{"formula": "GeSi3O8", "sg": "C2/m", "case": "-1% uniaxial strain along [001]", "xc": "r2SCAN meta-GGA", "theoretical band gap [eV]": 5.02}
{"formula": "M'-type lutetium tantalate", "case": "under uniaxial strain of +1% in the [010] direction", "xc": "DFT (PBEsol)", "hole mass (harmonic mean over directions) [m_e]": 2.067, "energy relative to the unstrained cell [meV/atom]": 0.283, "uniaxial stress, positive in tension [GPa]": 1.069}
{"formula": "tetragonal Ru2PtNi", "sg": "P4mm", "case": "ε_biax = -1.2% in the (001) plane", "xc": "DFT (PBEsol)", "volume [Å³/atom]": 12.9}
{"formula": "spinel Y2CaS4", "xc": "PET-OMAD-S+D3(BJ) (machine-learned potential)", "remark": "without LO-TO splitting", "highest zone-center phonon [cm-1]": 333}
{"formula": "orthorhombic W2Mo", "sg": "Fmmm", "case": "under uniaxial strain of -1.5% in the [100] direction", "xc": "DFT (PBE)", "density of states within about 0.2 eV of the Fermi level [states/eV per atom]": 0.525, "energy relative to the unstrained cell [meV/atom]": 4.578, "uniaxial stress, positive in tension [GPa]": -6.110}
{"formula": "rhombohedral Sn2Si3C4Ge", "sg": "R3m", "case": "ε_biax = +1% in the (0001) plane", "xc": "r2SCAN meta-GGA", "density of states within about 0.2 eV of the Fermi level [states/eV per atom]": 0.080}
{"formula": "VFeBr6", "case": "freestanding sheet, +0.8% in-plane biaxial strain", "xc": "DFT (PBEsol)", "remark": "not the ground state", "work function [eV]": 5.76}
{"formula": "α-Zr2N2S", "case": "ε_biax = +2.4% in the (11-20) plane", "xc": "r2SCAN meta-GGA", "lowest optical phonon at the zone centre (negative if imaginary) [cm⁻¹]": 146.3}
{"formula": "cubic copper(I) selenide", "sg": "Pn-3m", "case": "P = 4.5 GPa", "xc": "r2SCAN meta-GGA", "electron effective mass [m_e]": 0.24}
{"formula": "MnCoPtNi", "sg": "Pmm2", "case": "+1% biaxial strain in the (100) plane, other dimensions held", "xc": "DFT (PBEsol)", "density of states within about 0.2 eV of the Fermi level [states/eV per atom]": 1.045, "mean Fermi velocity [10⁵ m/s]": 2.449, "spin polarisation near the Fermi level [%]": -21.33, "largest spin moment on one atom [μB]": 3.271, "energy relative to the unstrained cell [meV/atom]": 3.091, "mean in-plane stress, positive in tension [GPa]": 4.631}
{"formula": "ZrO2", "sg": "Pca21", "case": "+1.5% uniaxial strain along [010]", "xc": "DFT (PBE)", "energy relative to the unstrained cell [meV/atom]": 2.349, "uniaxial stress, positive in tension [GPa]": 4.502}
{"formula": "orthorhombic germanium difluoride", "sg": "P2_12_12_1", "case": "ε_biax = -1.5% in the (100) plane", "xc": "rev-vdW-DF2", "hole mass (harmonic mean over directions) [m_e]": 2.335, "energy relative to the unstrained cell [meV/atom]": 0.711, "mean in-plane stress, positive in tension [GPa]": -0.367}
{"formula": "Ag4SnSe2S2", "sg": "P-421m", "xc": "SevenNet-0 (machine-learned potential)", "volume [Å³/atom]": 24.8}
{"formula": "Ti3Al", "sg": "P63/mmc", "case": "+3.6% shear strain between [0001] and [1-100]", "xc": "r2SCAN+rVV10", "energy relative to the unstrained cell [meV/atom]": 4.498, "shear stress [GPa]": 2.450}
{"formula": "trigonal Pt4SSe4Te3", "sg": "P3m1", "xc": "r2SCAN meta-GGA", "remark": "doubtful: it includes the strain energy of another functional's geometry", "formation energy [eV/atom]": -0.38}
{"formula": "hexagonal TiMoN2", "sg": "P-6m2", "case": "P = 4 GPa", "xc": "DFT (PBEsol)", "remark": "without LO-TO splitting", "highest zone-center phonon [cm-1]": 636}
{"formula": "hexagonal In2SeS", "sg": "P6_3mc", "xc": "PBE+D3(BJ)", "bulk modulus [GPa]": 28}
{"formula": "orthorhombic Pb3HfTi2O9", "sg": "Cmmm", "xc": "SevenNet-l3i5+D3(BJ) (machine-learned potential)", "formation energy [eV/atom]": -2.43}
{"formula": "Mn3Co3AsP2", "sg": "P-62m", "case": "+2.25% shear strain between [1-100] and [11-20]", "xc": "PW91", "remark": "doubtful: it includes the strain energy of another functional's geometry", "energy relative to the unstrained cell [meV/atom]": 1.593}
{"formula": "monoclinic lithium tellurite", "sg": "C2/c", "case": "ε_biax = -3.6% in the (001) plane", "xc": "PBE+D3(BJ)", "hole mass (harmonic mean over directions) [m_e]": 3.917, "energy relative to the unstrained cell [meV/atom]": 10.76, "mean in-plane stress, positive in tension [GPa]": -3.557}
{"formula": "orthorhombic TaVN2", "sg": "Pmm2", "case": "under uniaxial strain of -1% in the [100] direction", "xc": "DFT (PBE)", "energy relative to the unstrained cell [meV/atom]": 2.486, "uniaxial stress, positive in tension [GPa]": -8.083}
{"formula": "tetragonal Sr2LuNi3O8", "sg": "P4/mmm", "xc": "PBE+U", "formation energy [eV/atom]": -2.14}
{"formula": "TiWSi4", "sg": "F222", "xc": "DFT (PBEsol)", "lattice constant a [Å]": 4.654, "lattice constant b [Å]": 8.202, "lattice constant c [Å]": 8.537, "density [g/cm³]": 7.012, "mean distance to the nearest neighbour [Å]": 2.506}
{"formula": "rock-salt ZrC", "sg": "Fm-3m", "case": "+2.4% biaxial strain in the (110) plane", "xc": "DFT-LDA", "theoretical band gap [eV]": 0.00}